Computed values

r²SCAN shifted to the HSE06 gap gives Cs2Pd(CO3)2 (C2/m) a refractive index in the long-wavelength limit of 1.70, an ion-clamped dielectric constant of 2.87, a 589 nm refractive index of 1.73, a double refraction at long wavelengths of 0.185, a double refraction for 589 nm light of 0.212 and a constringence of 28. r²SCAN shifted to the HSE06 gap gives CsCu5Se3 (Pmma) a refractive index in the long-wavelength limit of 2.96, an ion-clamped dielectric constant of 8.76, a 589 nm refractive index of 3.29, a double refraction at long wavelengths of 0.358, a double refraction for 589 nm light of 1.032 and a photon energy hν at the 1 per micron onset of direct absorption of 1.31 eV. r²SCAN shifted to the HSE06 gap gives Ca2MoO5 (C2) a refractive index in the long-wavelength limit of 1.96, an ion-clamped dielectric constant of 3.84, a 589 nm refractive index of 2.01, a double refraction at long wavelengths of 0.141, a double refraction for 589 nm light of 0.164 and a constringence of 24. r²SCAN+rVV10 shifted to the HSE06 gap predicts that CsYGeS4 (#11) has a refractive index in the long-wavelength limit of 2.18, an ion-clamped dielectric constant of 4.77, a 589 nm refractive index of 2.27, a double refraction at long wavelengths of 0.084, a double refraction for 589 nm light of 0.105 and a constringence of 19.